Calculated properties

Task: estimate the r2SCAN result for a Ga atom (bonded to 5 O at 1.87 to 2.04 Å) in amorphous InGaZnO4 (cooled at 270 K/ps) (defect-free, quenched sample 4) (remark: such values missed their lab check; a learned potential made the glass; the sign means little, as η is near 1).
Answer: quadrupole coupling C_Q of ⁷¹Ga 10.1 MHz and field-gradient asymmetry η 0.90

Task: estimate the r2SCAN result for a Ga atom (bonded to 4 O; 3.35 Å from the defect) at an O vacancy (charge +2; the missing O was bonded to 1 Ga and 2 Zn; nearest metals Zn at 2.4 Å, Zn at 2.6 Å, Ga at 2.8 Å, Ga at 3.4 Å and Ga at 3.4 Å) in amorphous mixed oxide of indium, gallium and zinc in the atomic proportions 1:3:2 (remark: such values missed their lab check; a learned potential made the glass).
Answer: quadrupole coupling C_Q of ⁷¹Ga 9.7 MHz and field-gradient asymmetry η 0.82

Q: What does HSE06 on r²SCAN geometries give for a Ga atom (bonded to 5 O at 1.87 to 2.02 Å) in amorphous Ga2O3 (defect-free, quenched sample 3) (remark: such values missed their lab check; a learned potential made the glass)?
A: The quadrupole coupling C_Q of ⁷¹Ga is 6.2 MHz.

Q: What does LAK on r²SCAN geometries give for a Ga atom (bonded to 5 O; 3.64 Å from the defect) at an O vacancy (charge 0; the missing O was bonded to 4 Ga; nearest metals Ga at 1.8 Å, Ga at 2.1 Å, Ga at 2.3 Å, Ga at 2.3 Å and Ga at 3.2 Å) in amorphous In-Ga-O with In:Ga = 1:2 (remark: such values missed their lab check; a learned potential made the glass)?
A: The quadrupole coupling C_Q of ⁷¹Ga is -15.9 MHz.

Task: estimate the LAK on r²SCAN geometries result for a Ga atom (bonded to 4 O; 3.56 Å from the defect) at an O vacancy holding two H (charge +2; as one H on metal and a hydroxyl; the missing O was bonded to 1 In, 1 Ga and 2 Zn; nearest metals In at 2.0 Å, Zn at 2.2 Å, Zn at 2.4 Å, Ga at 2.6 Å and Zn at 3.5 Å) in amorphous mixed oxide of indium, gallium and zinc in the atomic proportions 1:1:2 (remark: such values missed their lab check; a learned potential made the glass; includes a lasting rearrangement of the glass).
Answer: quadrupole coupling C_Q of ⁷¹Ga 26.0 MHz

Q: What does r²SCAN with semicore states give for a Ga atom (bonded to 4 O at 1.77 to 1.95 Å) in amorphous In-Ga-Zn oxide (In:Ga:Zn = 5:1:3) (defect-free, quenched sample 1) (remark: such values missed their lab check; a learned potential made the glass)?
A: The quadrupole coupling C_Q of ⁷¹Ga is 24.0 MHz.

Task: estimate the LAK on r²SCAN geometries result for a Ga atom (bonded to 5 O; 3.19 Å from the defect) at an O vacancy holding two H (charge +2; as one H on metal and a hydroxyl; the missing O was bonded to 2 Ga and 2 Zn; nearest metals Ga at 1.8 Å, Zn at 2.2 Å, Ga at 2.3 Å, Zn at 2.5 Å and Ga at 3.2 Å) in amorphous Ga-Zn oxide (Ga:Zn = 5:1) (remark: such values missed their lab check; a learned potential made the glass).
Answer: quadrupole coupling C_Q of ⁷¹Ga -19.4 MHz